Relaxed structures from a DFT study of these cases:
- Pt on Si's site with added H near the interface of Si3N4 on Si(001)
- Pt on Si's site near the interface of Si3N4 on Si(001)

They can include metastable forms and reference structures, such as a clean host or a free molecule. Learned potentials proposed many of the starting structures, and made any amorphous part.

A periodic cell (H18N72PtSi162, charge -2), relaxed in r2SCAN:
253
Lattice="11.5491 0 0 0 11.5491 0 0.5542 0.4135 28.1478" pbc="T T T"
N 6.861 3.535 0.028
Si 6.563 8.954 0.045
N 11.397 5.032 0.091
N 6.558 10.641 0.123
H 0.118 5.987 0.294
N 4.039 3.933 0.465
N 4.157 0.229 0.573
Si 9.713 0.462 0.802
Si 9.92 4.562 0.983
Si 9.718 8.472 0.972
Si 2.48 3.463 1.148
Si 5.641 3.8 1.216
Si 2.549 11.523 1.24
Si 2.814 7.727 1.326
Si 5.645 11.418 1.414
Si 5.21 7.835 1.544
Si 9.965 2.372 2.224
Si 2.127 5.664 2.343
Si 9.769 6.393 2.377
Si 5.883 5.81 2.508
Si 9.63 10.208 2.483
Si 5.991 1.92 2.581
Si 2.164 9.64 2.576
Si 2.266 1.808 2.708
Si 5.711 9.681 2.926
Si 8.033 2.165 3.732
Si 0.187 6.053 3.697
Si 0.199 2.149 3.794
Si 7.871 6.052 3.771
Si 0.1 9.884 3.768
Si 3.966 5.772 3.89
Si 7.818 9.854 3.947
Si 4.144 1.931 4.062
Si 3.839 9.734 4.224
Si 0.182 4.111 5.116
Si 7.928 4.083 5.123
Si 0.171 7.92 5.134
Si 0.163 0.222 5.199
Si 7.889 0.269 5.23
Si 7.846 7.892 5.232
Si 4.046 3.929 5.309
Si 3.948 7.7 5.323
Si 4.003 0.121 5.5
Si 9.827 4.064 6.523
Si 9.806 7.855 6.527
Si 9.806 0.175 6.603
Si 2.061 4.031 6.573
Si 6.02 4.033 6.571
Si 2.018 7.842 6.616
Si 5.932 7.837 6.603
Si 2.01 0.199 6.696
Si 6.011 0.184 6.693
Si 9.809 2.149 7.916
Si 9.795 5.966 7.93
Si 9.819 9.747 7.932
Si 5.976 2.145 7.989
Si 2.036 2.151 7.994
Si 2.049 5.932 7.97
Si 5.967 5.934 7.971
Si 2.065 9.759 7.981
Si 5.975 9.751 7.981
Si 7.913 2.14 9.323
Si 4.006 2.152 9.303
Si 7.883 5.931 9.333
Si 4.007 5.951 9.298
Si 11.686 5.959 9.325
Si 7.91 9.704 9.318
Si 4.017 9.771 9.311
Si 11.677 2.155 9.352
Si 11.713 9.75 9.358
Si 4.026 0.178 10.599
Si 11.734 0.18 10.634
Si 7.942 11.69 10.561
Si 7.851 4.045 10.744
Si 3.981 4.067 10.693
Si 11.672 4.091 10.709
Si 4.016 7.844 10.711
Si 7.87 7.806 10.757
Si 11.734 7.83 10.763
Si 6.014 11.708 11.851
Si 2.116 0.287 11.97
Si 2.051 4.12 12.048
Si 9.816 11.679 11.974
Si 5.879 3.983 12.081
Si 9.782 4.053 12.099
Si 5.912 7.788 12.128
Si 9.8 7.781 12.124
Si 2.13 7.868 12.152
Si 5.809 1.956 13.286
Si 9.811 2.053 13.304
Si 2.231 2.217 13.334
Si 2.123 9.923 13.339
Si 5.986 9.852 13.276
Si 9.817 9.763 13.365
Si 5.848 5.846 13.57
Si 2.142 5.937 13.595
Si 9.793 5.903 13.603
Si 7.805 1.974 14.489
Si 11.791 2.063 14.548
Si 4.089 10.136 14.612
Si 7.876 9.733 14.683
Si 11.745 9.811 14.713
Pt 4.054 2.257 14.788
Si 7.791 5.806 14.922
Si 11.767 5.928 14.987
Si 4.002 5.869 15.145
Si 4.144 8.26 15.948
Si 7.865 11.713 15.937
Si 11.714 11.772 16.002
Si 7.814 3.688 16.066
Si 11.731 3.792 16.1
Si 7.775 7.841 16.138
Si 4.131 0.422 16.175
Si 11.863 7.994 16.237
Si 3.909 3.657 16.64
H 9.603 9.781 17.145
Si 9.728 0.686 17.255
Si 9.785 3.163 17.258
Si 9.752 8.29 17.293
Si 2.065 0.277 17.407
Si 2.391 8.7 17.392
Si 6.061 11.658 17.44
Si 5.923 8.521 17.473
Si 6.108 3.202 17.65
Si 1.807 3.33 17.771
N 6.139 10.091 18.243
N 2.134 10.264 18.265
N 6.305 1.531 18.489
N 1.611 1.649 18.512
N 2.783 7.456 18.566
H 6.341 6.576 18.716
N 5.674 7.346 18.74
N 9.796 4 18.874
H 11.589 7.21 18.923
H 6.912 10.036 18.918
N 6.65 4.336 18.956
N 1.314 4.557 18.977
Si 4.19 6.844 19.412
N 11.146 9.894 19.442
Si 9.94 11.161 19.378
N 4.014 5.12 19.478
Si 1.366 7.357 19.55
Si 9.841 8.712 19.601
Si 8.222 4.07 19.67
Si 11.316 4.255 19.765
Si 1.26 10.165 19.781
Si 0.769 1.37 20.053
N 8.763 10.075 20.112
Si 6.425 1.691 20.221
Si 5.373 4.308 20.188
N 10.66 0.855 20.26
Si 2.46 4.918 20.278
H 10.036 1.642 20.406
N 7.828 2.627 20.635
N 1.645 8.759 20.567
N 5.11 2.712 20.713
N 0.484 2.925 20.666
N 1.748 6.363 20.841
N 1.592 11.545 20.82
H 4.003 10.242 20.883
N 9.314 7.769 20.993
H 6.151 8.693 21.017
N 8.393 5.057 21.093
N 4.172 7.194 21.201
N 10.951 5.075 21.285
N 6.001 0.572 21.523
Si 2.594 7.747 21.536
H 6.514 5.798 21.608
Si 8.366 9.226 21.585
N 5.784 5.1 21.682
Si 9.596 6.155 21.681
N 6.637 9.229 21.736
N 3.078 4.389 21.831
N 3.995 10.402 21.893
Si 11.246 3.494 22.049
Si 8.298 3.6 21.998
Si 4.89 1.804 22.158
Si 4.287 5.714 22.21
Si 2.655 11.481 22.226
Si 5.711 10.58 22.289
N 3.176 1.581 22.378
N 9.783 2.789 22.398
H 11.6 8.742 22.448
Si 2.504 3.114 22.839
H 11.027 11.584 22.8
N 11.317 7.987 23.061
N 2.421 8.089 23.128
N 0.82 3.046 23.224
N 8.97 9.55 23.231
N 9.289 6.427 23.423
N 7.989 3.817 23.719
N 5.443 2.039 23.824
Si 9.821 8.094 23.825
N 2.105 10.847 23.815
N 10.896 11.533 23.811
N 8.225 0.95 23.866
Si 9.103 2.424 23.91
N 4.219 5.953 23.923
Si 1.112 7.441 23.937
N 6.058 10.825 24.006
N 1.358 5.798 24.102
H 4.439 7.929 24.244
Si 9.232 11.086 24.175
Si 2.675 9.257 24.324
Si 6.589 0.886 24.443
N 3.08 3.532 24.383
H 0.592 5.283 24.525
Si 8.393 5.335 24.479
Si 2.827 5.208 24.747
N 4.307 8.824 24.705
Si 11.982 2.746 24.843
Si 0.803 11.544 24.773
N 7.042 6.304 24.893
Si 5.494 5.643 25.02
N 10.275 2.513 25.082
Si 4.467 2.8 25.07
N 1.413 8.439 25.338
Si 5.564 9.774 25.288
N 1.293 1.49 25.539
N 10.101 8.4 25.555
N 5.24 4.141 25.796
N 11.946 4.086 25.908
N 8.813 10.84 25.856
N 9.117 4.894 26.015
N 11.888 10.72 26.148
N 6.58 1.012 26.191
N 3.927 1.733 26.316
Si 10.306 3.729 26.254
N 6.987 8.842 26.284
Si 11.666 9.041 26.263
Si 6.769 7.079 26.448
Si 8.823 9.227 26.354
N 2.815 5.341 26.491
N 4.754 10.582 26.525
N 5.194 6.521 26.577
Si 2.308 1.72 26.941
Si 5.04 0.638 27.002
H 4.043 10.04 26.997
Si 8.005 11.94 27.031
Si 4.442 5.064 27.074
Si 1.417 4.578 27.162
H 10.26 3.263 27.638
Si 8.585 5.088 27.684
N 7.792 6.587 27.693
Si 11.998 11.082 27.826
N 9.036 1.331 27.9
N 2.058 3.183 27.939
H 2.988 8.325 28.042
N 11.605 9.252 28.03
N 2.04 11.885 27.995
H 7.756 2.981 28.122
H 8.385 7.317 28.079
N 8.845 9.005 28.064

A periodic cell (H18N72PtSi162, charge -1, net moment 1 μB), relaxed in r2SCAN:
253
Lattice="11.5491 0 0 0 11.5491 0 0.5542 0.4135 28.1478" pbc="T T T"
N 6.862 3.531 0.026
Si 6.564 8.952 0.043
N 11.399 5.03 0.092
N 6.559 10.639 0.123
H 0.116 5.988 0.288
N 4.039 3.931 0.466
N 4.159 0.226 0.574
Si 9.714 0.46 0.799
Si 9.921 4.559 0.979
Si 9.719 8.47 0.97
Si 2.481 3.459 1.147
Si 5.642 3.796 1.214
Si 2.55 11.519 1.238
Si 2.816 7.723 1.322
Si 5.647 11.415 1.413
Si 5.212 7.832 1.541
Si 9.967 2.369 2.219
Si 2.128 5.661 2.339
Si 9.769 6.39 2.373
Si 5.885 5.806 2.504
Si 9.632 10.205 2.481
Si 5.993 1.916 2.578
Si 2.166 9.634 2.573
Si 2.268 1.804 2.706
Si 5.716 9.675 2.926
Si 8.036 2.159 3.726
Si 0.186 6.048 3.692
Si 0.201 2.144 3.789
Si 7.873 6.045 3.766
Si 0.101 9.879 3.762
Si 3.967 5.766 3.885
Si 7.824 9.845 3.948
Si 4.146 1.925 4.057
Si 3.841 9.728 4.219
Si 0.183 4.106 5.108
Si 7.93 4.077 5.116
Si 0.172 7.916 5.129
Si 0.166 0.217 5.191
Si 7.893 0.264 5.224
Si 7.852 7.88 5.231
Si 4.047 3.923 5.302
Si 3.95 7.693 5.317
Si 4.005 0.115 5.494
Si 9.829 4.056 6.515
Si 9.813 7.843 6.531
Si 9.81 0.169 6.596
Si 2.061 4.025 6.563
Si 6.022 4.026 6.561
Si 2.018 7.835 6.607
Si 5.934 7.828 6.594
Si 2.011 0.193 6.687
Si 6.014 0.177 6.684
Si 9.813 2.144 7.908
Si 9.809 5.949 7.933
Si 9.817 9.743 7.926
Si 2.037 2.145 7.983
Si 5.979 2.139 7.978
Si 2.05 5.926 7.961
Si 5.971 5.926 7.961
Si 5.978 9.742 7.968
Si 2.064 9.753 7.969
Si 4.008 2.145 9.288
Si 7.915 2.137 9.311
Si 11.682 2.145 9.345
Si 4.009 5.949 9.283
Si 7.888 5.934 9.32
Si 11.704 5.934 9.336
Si 7.907 9.704 9.313
Si 11.711 9.733 9.345
Si 4.019 9.757 9.291
Si 4.023 0.165 10.571
Si 11.716 0.165 10.614
Si 7.934 11.693 10.557
Si 7.876 4.047 10.722
Si 3.994 4.064 10.671
Si 11.7 4.06 10.732
Si 4.015 7.838 10.699
Si 7.871 7.807 10.747
Si 11.73 7.817 10.755
Si 5.995 11.714 11.84
Si 2.107 0.224 11.93
Si 5.902 4.025 12.042
Si 9.808 11.671 11.969
Si 2.098 4.081 12.072
Si 9.792 4.051 12.099
Si 2.127 7.843 12.134
Si 5.911 7.804 12.112
Si 9.797 7.776 12.117
Si 5.81 2.004 13.234
Si 9.806 2.048 13.295
Si 2.236 2.114 13.316
Si 2.097 9.887 13.328
Si 5.973 9.864 13.271
Si 9.803 9.756 13.358
Si 2.139 5.924 13.589
Si 5.867 5.868 13.552
Si 9.796 5.904 13.599
Si 7.789 1.995 14.493
Si 11.792 2.036 14.561
Si 4.06 10.128 14.591
Si 7.863 9.738 14.676
Si 11.725 9.794 14.71
Pt 4.069 2.296 14.781
Si 7.796 5.821 14.919
Si 11.767 5.917 14.986
Si 4.013 5.881 15.109
Si 4.124 8.26 15.95
Si 7.85 11.722 15.924
Si 11.674 11.749 16.007
Si 7.827 3.709 16.067
Si 11.737 3.782 16.097
Si 7.767 7.855 16.137
Si 4.052 0.44 16.154
Si 11.849 7.983 16.237
Si 3.943 3.668 16.686
H 9.607 9.783 17.132
Si 9.7 0.685 17.265
Si 9.789 3.161 17.263
Si 9.742 8.293 17.296
Si 2.014 0.267 17.411
Si 2.369 8.69 17.394
Si 6.04 11.699 17.413
Si 5.907 8.531 17.462
Si 6.143 3.216 17.667
Si 1.803 3.32 17.777
N 6.084 10.122 18.199
N 2.121 10.26 18.259
N 6.304 1.545 18.482
N 1.598 1.643 18.508
N 2.775 7.45 18.56
N 5.663 7.372 18.739
H 6.359 6.63 18.755
N 9.802 4.003 18.87
H 11.586 7.2 18.919
H 6.826 10.077 18.908
N 6.657 4.345 18.963
N 1.322 4.548 18.974
Si 4.185 6.848 19.415
N 11.136 9.895 19.439
Si 9.927 11.159 19.387
N 4.02 5.122 19.471
Si 1.36 7.35 19.551
Si 9.829 8.713 19.605
Si 8.23 4.073 19.676
Si 11.321 4.254 19.768
Si 1.25 10.161 19.786
Si 0.762 1.367 20.062
N 8.75 10.074 20.112
Si 6.427 1.693 20.226
Si 5.377 4.313 20.196
N 10.652 0.858 20.255
Si 2.467 4.915 20.279
H 10.029 1.641 20.423
N 7.833 2.626 20.63
N 1.64 8.753 20.561
N 5.114 2.715 20.711
N 0.486 2.924 20.667
N 1.749 6.357 20.838
N 1.586 11.542 20.819
H 4.005 10.254 20.877
N 9.307 7.766 20.989
H 6.137 8.676 21.034
N 8.397 5.056 21.096
N 4.169 7.195 21.198
N 10.954 5.075 21.283
N 5.999 0.569 21.517
Si 2.59 7.747 21.537
H 6.519 5.803 21.617
Si 8.358 9.222 21.591
N 5.786 5.107 21.684
Si 9.599 6.156 21.685
N 6.63 9.226 21.737
N 3.086 4.387 21.827
N 3.993 10.402 21.888
Si 8.301 3.598 22.002
Si 11.248 3.494 22.052
Si 4.889 1.802 22.159
Si 4.288 5.716 22.216
Si 2.654 11.48 22.23
Si 5.707 10.578 22.292
N 3.174 1.581 22.371
N 9.785 2.786 22.396
H 11.599 8.756 22.469
Si 2.506 3.113 22.84
H 11.027 11.578 22.8
N 11.314 7.98 23.055
N 2.417 8.088 23.126
N 0.822 3.045 23.224
N 8.97 9.546 23.229
N 9.29 6.425 23.423
N 7.99 3.814 23.718
N 5.443 2.037 23.822
Si 9.821 8.091 23.828
N 2.104 10.845 23.814
N 10.896 11.529 23.811
N 8.225 0.948 23.862
Si 9.104 2.42 23.911
N 4.218 5.954 23.925
Si 1.11 7.438 23.937
N 6.056 10.824 24.006
N 1.358 5.795 24.1
H 4.438 7.925 24.248
Si 9.232 11.084 24.176
Si 2.674 9.255 24.325
Si 6.59 0.884 24.444
N 3.082 3.532 24.382
H 0.593 5.281 24.525
Si 8.393 5.332 24.481
Si 2.826 5.207 24.749
N 4.306 8.825 24.702
Si 11.984 2.745 24.844
Si 0.802 11.543 24.775
N 7.043 6.304 24.892
Si 5.496 5.642 25.021
N 10.277 2.511 25.081
Si 4.468 2.799 25.071
N 1.411 8.437 25.335
Si 5.563 9.772 25.289
N 1.295 1.488 25.537
N 10.101 8.399 25.555
N 5.241 4.141 25.795
N 11.947 4.085 25.907
N 8.813 10.838 25.855
N 9.118 4.891 26.015
N 11.888 10.717 26.148
N 6.58 1.01 26.19
N 3.928 1.732 26.317
Si 10.307 3.727 26.254
N 6.987 8.841 26.284
Si 11.666 9.039 26.264
Si 6.77 7.078 26.448
Si 8.823 9.226 26.354
N 2.815 5.34 26.492
N 4.754 10.581 26.525
N 5.194 6.521 26.577
Si 2.309 1.717 26.941
Si 5.04 0.636 27.002
H 4.042 10.04 26.997
Si 8.005 11.939 27.03
Si 4.443 5.063 27.074
Si 1.418 4.577 27.162
H 10.26 3.26 27.637
Si 8.585 5.086 27.683
N 7.793 6.585 27.693
Si 12 11.078 27.826
N 9.037 1.33 27.899
N 2.058 3.181 27.939
H 2.99 8.321 28.039
N 11.607 9.249 28.03
N 2.041 11.882 27.994
H 7.757 2.977 28.119
H 8.387 7.314 28.078
N 8.846 9.003 28.064

A periodic cell (H18N72PtSi162), relaxed in r2SCAN:
253
Lattice="11.5491 0 0 0 11.5491 0 0.5542 0.4135 28.1478" pbc="T T T"
N 6.862 3.53 0.028
Si 6.565 8.951 0.044
N 11.402 5.029 0.096
N 6.561 10.639 0.126
H 0.106 5.993 0.277
N 4.04 3.931 0.469
N 4.16 0.224 0.578
Si 9.716 0.459 0.798
Si 9.922 4.557 0.979
Si 9.72 8.469 0.971
Si 2.482 3.458 1.148
Si 5.643 3.795 1.214
Si 2.552 11.517 1.24
Si 2.816 7.72 1.321
Si 5.649 11.412 1.415
Si 5.212 7.83 1.541
Si 9.969 2.368 2.217
Si 2.127 5.659 2.338
Si 9.77 6.389 2.372
Si 5.886 5.804 2.504
Si 9.632 10.205 2.481
Si 5.995 1.914 2.578
Si 2.166 9.631 2.572
Si 2.269 1.802 2.706
Si 5.718 9.671 2.929
Si 8.039 2.156 3.723
Si 0.185 6.048 3.691
Si 0.201 2.142 3.786
Si 7.875 6.042 3.762
Si 0.1 9.877 3.76
Si 3.967 5.765 3.883
Si 7.828 9.84 3.949
Si 4.148 1.923 4.056
Si 3.84 9.725 4.218
Si 0.183 4.104 5.104
Si 7.932 4.074 5.111
Si 0.169 7.915 5.127
Si 0.165 0.215 5.187
Si 7.895 0.261 5.22
Si 7.857 7.873 5.231
Si 4.048 3.921 5.298
Si 3.95 7.689 5.315
Si 4.005 0.112 5.491
Si 9.83 4.053 6.511
Si 9.815 7.838 6.537
Si 9.811 0.167 6.592
Si 2.061 4.024 6.556
Si 6.024 4.024 6.554
Si 2.015 7.834 6.601
Si 5.938 7.825 6.587
Si 2.01 0.191 6.681
Si 6.016 0.174 6.677
Si 9.814 2.142 7.903
Si 9.817 5.938 7.938
Si 9.811 9.744 7.926
Si 2.036 2.144 7.974
Si 5.982 2.137 7.968
Si 2.05 5.924 7.953
Si 5.976 5.923 7.952
Si 5.981 9.739 7.959
Si 2.06 9.751 7.96
Si 4.008 2.144 9.273
Si 7.915 2.138 9.304
Si 11.684 2.139 9.339
Si 7.891 5.939 9.314
Si 11.715 5.919 9.345
Si 4.01 5.956 9.265
Si 4.019 9.745 9.272
Si 7.9 9.71 9.316
Si 11.708 9.722 9.338
Si 4.02 0.155 10.541
Si 7.923 0.155 10.562
Si 11.697 0.157 10.601
Si 4.002 4.069 10.645
Si 7.892 4.048 10.709
Si 11.712 4.038 10.746
Si 4.014 7.836 10.69
Si 7.871 7.809 10.743
Si 11.727 7.808 10.752
Si 5.971 11.721 11.836
Si 2.103 11.719 11.891
Si 5.908 4.068 12.013
Si 9.8 11.665 11.971
Si 2.134 4.069 12.078
Si 9.797 4.055 12.104
Si 2.125 7.825 12.123
Si 5.91 7.818 12.102
Si 9.796 7.774 12.113
Si 5.774 2.052 13.186
Si 2.26 2.047 13.263
Si 9.798 2.047 13.289
Si 2.082 9.862 13.324
Si 5.963 9.872 13.271
Si 9.794 9.752 13.357
Si 5.876 5.889 13.546
Si 2.14 5.917 13.591
Si 9.799 5.908 13.6
Si 7.754 2.012 14.51
Si 11.813 2.018 14.578
Si 4.042 10.12 14.579
Si 7.853 9.742 14.672
Si 11.713 9.782 14.71
Pt 4.049 2.316 14.782
Si 7.799 5.838 14.92
Si 11.768 5.914 14.987
Si 4.021 5.896 15.095
Si 7.841 11.725 15.919
Si 4.112 8.263 15.956
Si 11.65 11.733 16.013
Si 4.001 0.438 16.142
Si 7.839 3.731 16.073
Si 11.744 3.78 16.099
Si 7.762 7.868 16.142
Si 11.842 7.978 16.242
Si 3.977 3.696 16.716
H 9.613 9.787 17.123
Si 9.684 0.686 17.272
Si 9.796 3.16 17.268
Si 9.738 8.298 17.303
Si 1.983 0.259 17.422
Si 2.357 8.687 17.401
Si 6.032 11.725 17.405
Si 5.896 8.54 17.459
Si 6.175 3.226 17.683
Si 1.802 3.315 17.781
N 6.042 10.146 18.176
N 2.113 10.258 18.261
N 1.599 1.643 18.505
N 6.305 1.556 18.48
N 2.772 7.447 18.559
N 5.655 7.391 18.741
H 6.376 6.675 18.791
N 9.809 4.004 18.868
H 11.586 7.193 18.917
H 6.743 10.105 18.926
N 6.665 4.353 18.97
N 1.332 4.542 18.972
Si 4.184 6.852 19.42
N 11.131 9.897 19.438
Si 9.921 11.159 19.397
N 4.027 5.123 19.467
Si 1.358 7.346 19.555
Si 9.822 8.716 19.612
Si 8.239 4.076 19.683
Si 11.328 4.255 19.772
Si 1.244 10.16 19.797
Si 0.764 1.368 20.071
N 8.744 10.077 20.117
N 10.652 0.867 20.241
Si 6.432 1.695 20.237
Si 5.381 4.318 20.207
Si 2.476 4.913 20.284
H 10.03 1.647 20.425
N 7.841 2.625 20.627
N 1.637 8.749 20.56
N 5.12 2.718 20.714
N 0.493 2.926 20.669
N 1.753 6.353 20.838
N 1.585 11.541 20.822
H 4.009 10.266 20.875
N 9.303 7.765 20.989
N 8.404 5.055 21.099
H 6.126 8.66 21.056
N 4.168 7.196 21.198
N 10.958 5.075 21.282
N 5.999 0.568 21.516
Si 2.589 7.746 21.541
H 6.527 5.808 21.626
Si 8.354 9.221 21.599
N 5.79 5.116 21.688
Si 9.604 6.158 21.692
N 6.627 9.225 21.741
N 3.095 4.386 21.828
N 3.993 10.403 21.888
Si 8.308 3.596 22.006
Si 11.253 3.494 22.057
Si 4.891 1.803 22.164
Si 4.291 5.72 22.224
Si 2.657 11.48 22.237
Si 5.706 10.577 22.298
N 3.176 1.583 22.368
N 9.79 2.783 22.396
H 11.6 8.768 22.489
Si 2.511 3.114 22.844
H 11.031 11.571 22.804
N 11.313 7.976 23.054
N 2.417 8.088 23.127
N 0.827 3.045 23.225
N 8.971 9.545 23.232
N 9.293 6.423 23.425
N 7.995 3.812 23.718
N 5.445 2.037 23.823
Si 9.823 8.09 23.834
N 2.105 10.845 23.816
N 10.898 11.527 23.814
N 8.226 0.947 23.862
Si 9.109 2.417 23.914
N 4.221 5.956 23.929
Si 1.11 7.435 23.94
N 6.057 10.825 24.009
N 1.361 5.793 24.098
Si 9.234 11.084 24.18
H 4.438 7.923 24.253
Si 2.675 9.254 24.33
Si 6.592 0.884 24.448
N 3.087 3.533 24.384
H 0.598 5.279 24.53
Si 8.395 5.331 24.485
N 4.308 8.825 24.702
Si 11.989 2.745 24.847
Si 2.828 5.208 24.754
Si 0.804 11.543 24.779
N 7.046 6.304 24.893
Si 5.499 5.643 25.027
N 10.282 2.511 25.082
Si 4.471 2.799 25.076
N 1.411 8.436 25.336
Si 5.564 9.772 25.293
N 1.298 1.487 25.539
N 10.102 8.399 25.558
N 5.244 4.141 25.798
N 11.951 4.087 25.907
N 8.815 10.838 25.857
N 9.12 4.889 26.017
N 6.582 1.01 26.193
N 11.89 10.716 26.151
N 3.93 1.733 26.32
Si 10.311 3.726 26.256
N 6.988 8.841 26.286
Si 11.668 9.038 26.267
Si 8.825 9.227 26.357
N 2.817 5.341 26.495
Si 6.773 7.077 26.451
N 4.755 10.581 26.528
N 5.197 6.521 26.58
Si 2.311 1.717 26.944
Si 5.042 0.636 27.005
H 4.043 10.039 27
Si 8.007 11.939 27.033
Si 4.445 5.064 27.078
Si 1.42 4.576 27.165
H 10.269 3.26 27.64
Si 8.586 5.084 27.685
N 7.795 6.585 27.697
Si 12.003 11.077 27.829
N 9.039 1.331 27.901
N 2.058 3.181 27.942
H 2.989 8.318 28.039
N 11.609 9.248 28.034
N 2.043 11.882 27.997
H 7.757 2.976 28.119
H 8.391 7.313 28.079
N 8.847 9.002 28.066
